DFT results

MACE-MPA-0 (machine-learned potential) gives AgGa2AsS2 (space group I-4m2) (pressurized to 1 GPa) a volume of 23 A^3/atom.